three-reactant thermal ALD of iridium on the Ir(111) facet, with an Ir(CH₂CHCH₂)₃ dose, then an O₂ dose, then a NH₃ dose, doses: 10 Pa for 2 s then 100 Pa for 10 s then 100 Pa for 10 s, with 5 s purges
functional: a mean-field microkinetic model on r2SCAN+rVV10//rev-vdW-DF2 (worse than guessing on published processes)
remark: this model missed its lab check; the precursor already loosens a ligand as it lands; the model has no sink for the precursor's carbon, so any that stays limits growth; no growth of Ir, with solid C favoured; that may be false, as this functional puts deposition too far uphill
net Ir GPC at 100 °C: 0.0078 atoms/nm²